First-principles data

At the r²SCAN level, LaTiRh2Al (I-4m2) shows a resistivity times mean free path along worst axis of 23.1 ×10⁻¹⁶ Ω m².
At the r²SCAN+U+rVV10 level, CsRbNiCl4 (P21/m) shows a mean Bader charge (Cs) of 0.88 e, a mean Bader charge (Rb) of 0.86 e, a mean Bader charge (Ni) of 1.11 e and a mean Bader charge (Cl) of -0.71 e.